When PdNiSi2 in P4mm (P = 1.5 GPa) is calculated with GGA-PBE, the DOS near EF (about ±0.2 eV) is 0.278 states/eV per atom and the Fermi velocity averaged over the Fermi surface is 6.419 10⁵ m/s.
We ran PBE+U on Sr2TiRuO6 in I4/m (biaxially strained by +1% in the (100) plane) and found that its DOS near EF (about ±0.2 eV) is 0.598 states/eV per atom.